r2SCAN gives Ni₅InTe (P4/mmm) a DOS(EF) (with SOC) of 0.60 per eV per atom.

r2SCAN+rVV10 predicts that Cs3IBr2 (P-3m1) has a shortest Cs–Br bond length of 3.62 Å and a shortest Cs–I bond length of 3.81 Å.

r2SCAN gives Fe₂CoGe (P4/mmm) a bulk modulus B0 of 146 GPa.

r2SCAN gives Cr₂ZrO₈ (Pmn2₁) an electron effective mass m* of 2.60 mₑ.